Calculated properties

Task: estimate the HSE06 ΔSCF result for an N atom (bonded to 1 N at 1.64 Å, 2 Si at 1.77 to 1.82 Å and 1 Ga at 2.06 Å; 2.7 Å from the defect's centre; 1.4 Å into the amorphous Si3N4 from the interface at the metal face (0001) of Al0.25Ga0.75N) at an N dangling bond (backed by two Si and one Ga) (charge +1; 1.3 Å into the amorphous Si3N4 from the interface at the metal face (0001) of Al0.25Ga0.75N) in a stack of Si3N4 on polar Al0.25Ga0.75N surfaces (remark: atoms' shifts narrowly missed their lab check; one small model of the interface; includes a wider rearrangement of the stack; includes this model's interface dipole).
Answer: N 1s XPS chemical shift relative to the average binding energy inside defect-free Al0.25Ga0.75N 2.01 eV

Task: estimate the G₀W₀@r2SCAN + r2SCAN relaxation energies result for W_i in MgZn7Se8 (F-43m) (ordered alloy) (remark: a lower state may be missing; spin-orbit coupling matters here, and is left out; less sure for a partly filled d or f shell; the host's gap may be too narrow; not converged with the cell's size; not checked against measurements).
Answer: ε(0/+) − E_v 2.54 eV

Task: estimate the RPBE//rev-vdW-DF2 result for the dissociation of adsorbed Hf(CH3) into adsorbed Hf(CH2) and H on the Hf/N-terminated HfN(100) surface (remark: the barrier may be too low, as DFT didn't follow the whole path).
Answer: energy barrier for the surface reaction from the adsorbed initial state 0.61 eV

Task: estimate the LAK on r2SCAN geometries result for an O atom (bonded to 3 Ga; 3.44 Å from the defect) at interstitial H (charge -1; as a hydroxyl; nearest metals Zn at 2.5 Å, Ga at 2.5 Å, Ga at 2.6 Å, Ga at 2.6 Å and Ga at 2.8 Å) in amorphous Ga-Zn oxide (Ga:Zn = 5:1) (remark: such values missed their lab check; a learned potential made the glass; metals trap two of the electrons).
Answer: ¹⁷O quadrupole coupling constant (C_Q) 4.12 MHz

Q: What does HSE06-D3(BJ)//r2SCAN+rVV10 give for the reaction O-Si(OEt)3* + H2 → O-SiH(OEt)2* + EtOH (co-reactant's ligand exchange; following O-H* + Si(OEt)4 → O-Si(OEt)3* + EtOH; the grafted Si is bonded to one O of the surface) on α-cristobalite SiO2(101) at a hydroxyl coverage of 4.9 nm⁻² (one OH per silanol Si) (slab area 1.63 nm² per cell)?
A: The post-reaction slab LUMO (vs. vacuum, any volatile product removed) is -0.76 eV.

Q: What does r2SCAN on r2SCAN+rVV10 geometries give for one Kr atom in amorphous phase of Sc2O3 (at one cell's bottleneck, in a ring of 5 Sc and 5 O atoms, centred 0.7 Å from the nearest atom of the undisturbed glass, closest contact Kr to Sc 2.52 Å) (remark: not checked against measurements; a learned potential made the glass; bonds of the glass change; counted from a lower form of the glass; one of the path's saddles is unconfirmed, so the barrier may be too low; a lower path may be missing)?
A: The energy barrier for permeation from the gas phase to the highest saddle point on the most favourable path through the glass is 6.87 eV and the migration energy E_m (deepest site to the peak of the lowest-barrier path across the glass) is 4.26 eV.

Task: estimate the RPBE//rev-vdW-DF2 result for the BH3* → BH2* + H* step on the (211) facet of Rh precovered with 1.7 hfac per nm² (1.78 nm² cell, hfac: hexafluoroacetylacetonate) (remark: not checked against measurements; the layer has a lower arrangement that the search missed; the search may have missed a lower arrangement of the layer).
Answer: energy of reaction with all species adsorbed separately -0.19 eV

Q: What does ωB97X-D3(BJ) give for the product complex of the gas-phase ligand exchange Zn(C2H5)2 + Al(N(CH3)2)3 → Zn(N(CH3)2)(C2H5) + Al(N(CH3)2)2(C2H5) (singlet spin state)?
A: The distance between the Al and C atoms that become bonded in the reaction is 1.97 Å and the Mayer bond order (MBO) of the Al–C bond created during the reaction is 1.13.

Q: What does HSE06 (partly with r2SCAN force constants) + T-matrix give for a vacancy on the O sublattice of ZnO (net charge +2 e) (remark: not checked against measurements; the defect's scattering is probably a little low; a charged defect's resonance can depend on the cell's size; a lower structure may have been missed; this charge state may not be the stable one)?
A: The lowest resonant phonon-scattering frequency, sharp or broad, from the scattering phase shifts is 2.3 THz.

Q: What does r²SCAN give for MgZnO2 (Pmc21) with Sb on 3.12% of the Mg sites (6.6×10²⁰ cm⁻³) (ordered alloy, periodic array of neutral dopants, at the undoped r2SCAN lattice, no spin-orbit coupling) (remark: not checked against measurements)?
A: The band velocity at the Fermi surface normalized to the undoped band's (corrected for the dopant array's band folding) is 0.85, the Fermi-surface spectral weight of the unfolded band is 82 %, the fraction of the band's weight on antimony at the Fermi surface is 6.6 % and the contribution of the replaced host atom to the band at the Fermi surface before doping is 0.3 %.

Q: What does optB88-vdW//rev-vdW-DF2 give for iodine transfer from cyclo[CH(SiI2)CHCHCHCH]* to the Si-terminated ZrSi2(021) surface (axes c < a < b), giving cyclo[CH(SiI)CHCHCHCH]* + I* (remark: the same calculation in rev-vdW-DF2 missed its lab check; the saddle is mainly another motion than the bond's breaking)?
A: The energy barrier for the surface reaction from the adsorbed initial state is 0.13 eV.

Q: What does rev-vdW-DF2 give for the band of the bend of CH bonded to two C and Pt (mixed with the rock of CH3 bonded to Pt; the 6th highest in wavenumber of 6 such; 3 modes per cell) at the reacting site after the step Pt(MeCp)Me3 → C9H15Pt* + H* (Pt(MeCp)Me3 dissociates at a C-H bond of the ring's methyl) on Ir(111), with a quarter layer of O in fcc hollows (2×2) (1.0 nm² cell) (remark: not checked against measurements; the product may have lower forms)?
A: The infrared intensity per cell for polarization perpendicular to the surface is 6.7 km/mol.